First-principles data

## gas-phase reaction SiMeCl3 + NH3 → SiCl3(NH2) + CH4
ωB97M-V//PBE0-D3(BJ) results
reaction enthalpy change, ΔH_rxn (298 K): -54.1 kJ/mol
reaction free energy at 298 K and 1 bar: -55 kJ/mol
reaction free energy at 500 K and 1 bar: -55 kJ/mol
reaction free energy at 700 K and 1 bar: -56 kJ/mol